| formula | symmetry | functional | formation enthalpy [eV per atom] | experimental value |
|---|---|---|---|---|
| monoclinic Ag2CdSnSe2S2 | No. 5 | r2SCAN | -0.4 | - |
| γ-CuI | No. 216 | r2SCAN | -0.2 | formation enthalpy -67.8 kJ/mol (marshite, 298 K) |